Simulation summary

Compound; Theory; Remark; d_min(C–Mo), adsorbate C to surface Mo [Å]; d_min(H–Mo), adsorbate H to surface Mo [Å]; d_min(F–Mo), adsorbate F to surface Mo [Å]; r_max(Al–C), adsorbate-internal bonds [Å]; Aluminum–fluorine bond length in the adsorbate [Å]
Al(CH3)3F adsorbed on Mo(111); rev-vdW-DF2; some starts fell apart, so it may be short-lived; 2.53; 2.16; 2.13; 2.03; 1.83